Computed values

## fluorinated bixbyite Y2O3(111), with 3.1 bridging F per nm², surface Y atom (bonded to 5 O, and to O of the adsorbate; 1.4 Å below the adsorbate-free surface's top heavy atom; one of 3 alike) beside reacted acetic acid (split into C2H3O2 (on Y) and H (on O)), coverage 0.52 per nm²
r2SCAN+rVV10 results
remark: other products may be lower
shortest Y–O bond length: 2.23 Å
distance from Y to its farthest bonded O neighbor: 2.34 Å
substrate–adsorbate bond distance d(Y–O): 2.58 Å